When the recoil ejection of HfF5 from the surface of rearranged form of amorphous HfO2 with F, then modified (added HF: 1.7 per nm²) (outward normal recoil on the HfF5 moiety as a whole, bridging ligands shared with neighbours included, surface coordination 1 Hf-O/4 F-Hf, Hf 1.84 Å down from the highest atom, 1.19 nm² surface cell, 0 K) is calculated with r²SCAN molecular dynamics (remark: not checked against measurements; may be off, as the trajectory didn't conserve energy well; a weaker kick sends it skimming sideways, and might free it in the end; a learned potential made the glass; the threshold for a recoil of one of its atoms alone could be quite different), the threshold kick energy for the Hf to escape as HfF4 is 9.99 eV.